{"compound": "InB2P2Sb", "space_group": "P3m1, No. 156", "method": "HSE06", "remark": "doubtful: it includes the strain energy of another functional's geometry", "enthalpy of formation [eV/atom]": 0.20}